First-principles data

Within r²SCAN, Cl substituting for Ti at the coherent interface of C54 TiSi2(001) with O-terminated α-quartz SiO2(0001) (most stable site, one solute atom per 0.59 nm², matched at 1:1 surface cells, rotated by 0.1°, SiO2 strained by -2.9% and -3.4%, with a the shortest axis and c the longest) (remark: an idealized interface, with no sites tried inside the SiO2; may not be fully relaxed) is found to have a shortest Cl-Si distance from the solute of 2.15 Å, a shortest Cl-O distance from the solute of 2.68 Å and a Voronoi volume of the Cl solute of 19.1 Å^3.
Within r²SCAN, Cl substituting for Mo at the coincidence interface of tetragonal MoSi2(110) with β-Si3N4(0001) (most stable site, one solute atom per 0.53 nm², matched at 3:1 surface cells, rotated by 29.9°, Si3N4 strained by 3.1% and 2.8%) (remark: an idealized interface, with no sites tried inside the Si3N4) is found to have a shortest Cl-Si distance from the solute of 2.06 Å, a shortest Cl-N distance from the solute of 2.84 Å, a net atomic charge of the Cl solute (Bader) of -0.87 e and a Voronoi volume of the Cl solute of 17.6 Å^3.
Cl substituting for Co at the Σ3 (112)[1-10] symmetric tilt grain boundary in fluorite CoSi2 (most stable site, one solute atom per 1.04 nm²) was studied in r²SCAN, where its shortest Cl-Si distance from the solute equals 2.18 Å, its shortest Cl-Co distance from the solute equals 2.93 Å, its net atomic charge of the Cl solute (Bader) equals -0.97 e and its Voronoi volume of the Cl solute equals 15.8 Å^3.